According to r2SCAN meta-GGA, Y₂ON (P4/mmm, No. 123) has a calculated density of 6.09 g/cm^3, a crystal binding energy relative to isolated atoms of 6.53 eV/atom and a total DOS at the Fermi energy of 0.23 per eV per atom.